First-principles data

With HSE06, we obtain for diffusion of interstitial Sn in SiC (3C, 4+ charge state) (remark: this method missed its lab check) a migration energy E_m for 3D transport of 5.00 eV.
With RPA+ on r2SCAN's orbitals, we obtain for Ti migration by the interstitial mechanism in HfO2 (polar orthorhombic, charge +4) (remark: this method missed its lab check) a migration energy along the [0 0 1] direction of 2.54 eV.
Calculations on diffusion of interstitial Zn in gallium arsenide GaAs (F4̄3m, no. 216) (zinc-blende, 2+ charge state) with r2SCAN yield a migration barrier for 3D percolation of 0.44 eV.